Calculated properties

1. amorphous In-Zn oxide (In:Zn = 1:5), nearest metal to an H on metal at interstitial H (charge -1): LAK on r2SCAN geometries (remark: such values missed their lab check; a learned potential made the glass; some sites aren't minima in HSE06; some sites include a lasting rearrangement of the glass; most sites probably have a lower form) magnitude of the ⁶⁷Zn quadrupole coupling constant C_Q, averaged over 22 sites where the metal is Zn 19.9 MHz, ⁶⁷Zn C_Q magnitude (min of 22 Zn sites) 8.1 MHz, unsigned ⁶⁷Zn QCC (C_Q), max. over 22 Zn sites 31.3 MHz, 1σ spread in the magnitude of C_Q(⁶⁷Zn) across 22 Zn sites 6.9 MHz, magnitude of the ⁶⁷Zn quadrupole coupling constant C_Q (e²qQ/h), mean of 19 sites bonded to 3 O and 1 H 19.0 MHz, magnitude of the ⁶⁷Zn quadrupole coupling constant C_Q (e²qQ/h), mean of 3 sites bonded to 4 O and 1 H 25.8 MHz
2. amorphous In-Ga-Zn oxide (In:Ga:Zn = 3:2:1), nearest metal to an H on metal at an O vacancy holding one H (charge -1; with two electrons trapped on metals): LAK on r2SCAN geometries (remark: such values missed their lab check; a learned potential made the glass; most sites may ionize in a larger cell; some sites include a lasting rearrangement of the glass; most sites are probably less stable than at charge +1) magnitude of the ⁶⁷Zn quadrupole coupling constant C_Q, averaged over 4 sites where the metal is Zn 17.3 MHz, ⁶⁷Zn C_Q magnitude (min of 4 Zn sites) 7.8 MHz, unsigned ⁶⁷Zn QCC (C_Q), max. over 4 Zn sites 30.1 MHz, 1σ spread in the magnitude of C_Q(⁶⁷Zn) across 4 Zn sites 9.5 MHz, mean abs(C_Q) of ⁷¹Ga for 15 sites with Ga as that atom 21.7 MHz, min abs(C_Q) of ⁷¹Ga for 15 sites with Ga as that atom 10.1 MHz
3. amorphous InGaZnO_x (In/Ga/Zn molar ratio 1/1/4), metal with a share of the trapped electrons at an O vacancy holding one H (charge -1; with two electrons trapped on metals): LAK on r2SCAN geometries (remark: such values missed their lab check; a learned potential made the glass; most sites may ionize in a larger cell; some sites include a lasting rearrangement of the glass; most sites are probably less stable than at charge +1) magnitude of the ⁶⁷Zn quadrupole coupling constant C_Q, averaged over 14 sites where the metal is Zn 25.7 MHz, ⁶⁷Zn C_Q magnitude (min of 14 Zn sites) 12.3 MHz, unsigned ⁶⁷Zn QCC (C_Q), max. over 14 Zn sites 44.6 MHz, 1σ spread in the magnitude of C_Q(⁶⁷Zn) across 14 Zn sites 11.4 MHz, mean abs(C_Q) of ⁶⁷Zn over 9 sites coordinated by 3 O 21.1 MHz